Calculations on ordered Sn0.025Ge0.625Si0.35 (space group P-4) with HSE06 with spin-orbit coupling yield a difference between the direct and fundamental band gaps (HSE06+SOC) of 0.00 eV and a decrease in the HSE06 bandgap on including SOC of 0.08 eV.
With HSE06 with spin-orbit coupling, we obtain for Cs2Sn2O3 (space group I213) a difference between the direct and fundamental band gaps (HSE06+SOC) of 0.00 eV and a decrease in the HSE06 bandgap on including SOC of 0.09 eV.
With HSE06 with spin-orbit coupling, we obtain for Hg2TlI (space group Cmcm) a difference between the direct and fundamental band gaps (HSE06+SOC) of 0.97 eV and a decrease in the HSE06 bandgap on including SOC of 0.12 eV.
Calculations on Cu2BeGeS4 (space group I-42m) with HSE06 with spin-orbit coupling yield a difference between the direct and fundamental band gaps (HSE06+SOC) of 0.10 eV and a decrease in the HSE06 bandgap on including SOC of 0.01 eV.
With HSE06 with spin-orbit coupling, we obtain for La3BiMgO4 (space group I4mm) a difference between the direct and fundamental band gaps (HSE06+SOC) of 0.02 eV and a decrease in the HSE06 bandgap on including SOC of 0.53 eV.
With HSE06 with spin-orbit coupling, we obtain for Sr4Bi2O (space group I4/mmm) a difference between the direct and fundamental band gaps (HSE06+SOC) of 0.18 eV and a decrease in the HSE06 bandgap on including SOC of 0.55 eV.
Calculations on InP (space group P42/mnm) with HSE06 with spin-orbit coupling yield a difference between the direct and fundamental band gaps (HSE06+SOC) of 0.00 eV and a decrease in the HSE06 bandgap on including SOC of 0.03 eV.
With HSE06 with spin-orbit coupling, we obtain for Pb3O4 (space group P21/c) a difference between the direct and fundamental band gaps (HSE06+SOC) of 0.00 eV and a decrease in the HSE06 bandgap on including SOC of 0.05 eV.
With HSE06 with spin-orbit coupling, we obtain for Th3Sc3Zr4Pt7Au3Pb7Sn3 (space group R3m) a difference between the direct and fundamental band gaps (HSE06+SOC) of 0.55 eV and a decrease in the HSE06 bandgap on including SOC of 0.22 eV.
With HSE06 with spin-orbit coupling, we obtain for In3Al7Sb10 (space group Cm) a difference between the direct and fundamental band gaps (HSE06+SOC) of 0.00 eV and a decrease in the HSE06 bandgap on including SOC of 0.24 eV.
Calculations on GaAlO3 (space group R3c) with HSE06 with spin-orbit coupling yield a difference between the direct and fundamental band gaps (HSE06+SOC) of 0.08 eV and a decrease in the HSE06 bandgap on including SOC of 0.00 eV.
With HSE06 with spin-orbit coupling, we obtain for Bi2MgTe4 (space group C2/m) a difference between the direct and fundamental band gaps (HSE06+SOC) of 0.00 eV and a decrease in the HSE06 bandgap on including SOC of 0.62 eV.
With HSE06 with spin-orbit coupling, we obtain for CuHgBeAlTe4 (space group I-4) a difference between the direct and fundamental band gaps (HSE06+SOC) of 0.05 eV and a decrease in the HSE06 bandgap on including SOC of 0.24 eV.
With HSE06 with spin-orbit coupling, we obtain for In4Al5Sb9 (space group I-4m2) a difference between the direct and fundamental band gaps (HSE06+SOC) of 0.00 eV and a decrease in the HSE06 bandgap on including SOC of 0.22 eV.